DFT results

Calculations on the polar Pca2₁ phase of Hf$_{0.5}$Zr$_{0.5}$O$_2$ with 3.12 cat.% Ba and compensating vacancies on 1.56% of O sites ((111) thin film, in-plane biaxial strain -1%, one Zr$_{16}$Hf$_{15}$BaO$_{63}$ quasirandom supercell, homogeneous ferroelectric switching along the Pbcm path in which O²⁻ penetrates the cation planes) with HSE06 on r2SCAN+rVV10 geometries (remark: not checked against measurements) yield a barrier height for polarization switching of 162.9 meV per formula unit.

With HSE06 ΔSCF on r2SCAN geometries, we obtain for an In atom (neighbours O at 2.06, 2.13, 2.25 and 2.54 Å; H at 1.71 Å; nearest metal Zn at 3.05 Å; 1.71 Å from the defect) at an O vacancy with one H 2.8 Å away (charge -1; as H on metal; the missing O was bonded to 4 In; the metals nearest to the vacant site are In at 1.7 Å, In at 2.0 Å, In at 2.2 Å, In at 2.4 Å and Ga at 3.4 Å) in amorphous In-Ga-Zn oxide (In:Ga:Zn = 3:2:1) (remark: not checked against measurements; a learned potential made the glass; it may ionize in a larger cell; metals trap two of the electrons, and in HSE06 such forms are almost never as stable as charge +1; without the cell's charged background, about 0.2 eV higher per unit of positive charge) an In 3d BE shift vs. mean In BE of the defect-free film of -0.23 eV.